Calculated properties

Task: estimate the HSE06 hybrid DFT result for the Hf2TiN3 (1 0 0) surface (P21/m, no. 11) (10.8 Å film) (remark: doubtful: it includes the strain energy of another functional's geometry).
Answer: specific surface energy 2.52 J/m²

Task: estimate the DFT-LDA result for the (11-20) surface of InAl3As4 (P3m1) (4.1 Å film) (remark: doubtful: it includes the strain energy of another functional's geometry).
Answer: specific surface energy 0.69 J/m²

Q: What does DFT (PBEsol) give for the TiPd2 (0 0 1) surface (I4/mmm, no. 139) (12.9 Å film)?
A: The specific surface energy is 1.93 J/m².

Q: What does SevenNet-l3i5 (machine-learned potential) give for the TiRu3Al2 (1 0 1) surface (P4/mmm, no. 123) (11.4 Å film)?
A: The specific surface energy is 2.47 J/m².

Task: estimate the vdW-DF-C09 result for the (100) surface of CoPt4Cu5 (P-1) (8.5 Å film) (remark: doubtful: it includes the strain energy of another functional's geometry).
Answer: specific surface energy 2.53 J/m²

Task: estimate the HISS result for the (001) surface of UAsS (P4/nmm) (7.9 Å film) (remark: doubtful: it includes the strain energy of another functional's geometry).
Answer: specific surface energy 0.17 J/m²

Q: What does HSE06 hybrid DFT give for the (11-20) surface of Ni2AgCuAl6 (P3m1) (6.2 Å film) (remark: doubtful: it includes the strain energy of another functional's geometry)?
A: The specific surface energy is 1.35 J/m².

Task: estimate the HSE06 hybrid DFT result for the CdZn4Se2Te3 (0 1 0) surface (Cm, no. 8) (4.2 Å film).
Answer: specific surface energy 0.22 J/m²